{"formula": "calcium niobium oxide (CaNbO3)", "sg": "Pnma, No. 62", "case": "(010) facet, outermost layer O, subsurface Nb", "xc": "r2SCAN", "work function Φ [eV]": 2.06}
{"formula": "zincblende indium phosphide", "case": "titanium diffusing interstitially, q = +4", "xc": "r2SCAN", "3D migration barrier [eV]": 2.20}